| compound | space group | case | method | result |
|---|---|---|---|---|
| CoCu6Al | R-3m | Mn substituting for Co, 1 in 4 | PBEsol+DMFT | largest paramagnetic-state d-shell local moment at long times 3.491 Bohr magnetons; largest unscreened (instantaneous) d-shell local moment 3.623 Bohr magnetons |
| Sr$_{4}$Pt$_{2}$Au intermetallic | R-3m, rhombohedral | - | r²SCAN+rVV10 | density of electronic states g(E) within roughly 0.2 eV on either side of the Fermi level 0.575 states/eV per atom |
| Al4PAsSb2 | Amm2 | Cd substituting for Al (next to 2 As and 2 Sb), 1 in 24 | r2SCAN | cell length a 4.160 Å; cell length b 8.253 Å; unit-cell edge length c 11.88 Å; ⟨d⟩ from the doped site to its 4 NNs 2.682 Å; relative change in volume per atom 0.591 % |
| Ba2SrSb2 | P-3m1 | (10-11) surface, 12.3 Å film | HSE06 | computed min. direct gap 1.266 eV |